adsorbate-free Ge(100) with buckled Ge-Ge dimers in a p(2×2) arrangement, surface Ge atom (bonded to 3 Ge, and to C of the adsorbate; 0.4 Å below the adsorbate-free surface's top heavy atom) beside the adsorbed product of the step AlMe3 → AlMe2* + Me*, adsorbed at a surface density of 0.78 × 10¹⁴ per cm² by PBEsol ΔSCF on r2SCAN+rVV10 geometries (remark: its lab check passed, but had no case like this; a 3p hole stands in for the 3d one; the product may have lower forms) -> binding energy Eb of the germanium 3d5/2 level with respect to the vacuum level of the surface without adsorbates (calibrated to one measured line) 33.86 eV, Ge 3d5/2 core-level shift with respect to the substrate line 0.04 eV